First-principles data

HgSn4Se8 (R-3m); r2SCAN+rVV10; bare Drude plasma energy: 3.51 eV; unscreened plasma energy (minimum over polarisation directions): 2.86 eV; lowest-energy plasmon: 1.31 eV; transparency window width above the plasmon energy: 0.00 eV; absorptance averaged over the solar spectrum in the opaque limit: 65 %; visible light transmission (VLT) through a 10 nm film: 55 %
Y2PdAl6 (P-3m1, No. 164); r²SCAN; zz component of the Y electric-field-gradient tensor in its principal axis system: 5.05 ×10²¹ V/m²; quadrupole asymmetry parameter for yttrium: 0.00; zz component of the Pd electric-field-gradient tensor in its principal axis system: 1.47 ×10²¹ V/m²; quadrupole asymmetry parameter for palladium: 0.00; magnitude of CQ(Pd): 23.5 MHz; highest-frequency Pd NQR line: 7.06 MHz
huntite-type LuAl3(BO3)4; r²SCAN; me* in the ab plane: 5.7 mₑ; me* along c: 1.3 mₑ
BaCa3Zn2 (P4mm); r²SCAN; ΔEf: -0.15 eV/atom